{"formula": "URh6In", "sg": "P4/mmm, no. 123", "xc": "r²SCAN", "N(E_F) [per eV per atom]": 0.71}
{"formula": "BaMg2Ag2", "sg": "I4/mmm, no. 139", "xc": "r²SCAN", "N(E_F) [per eV per atom]": 0.44}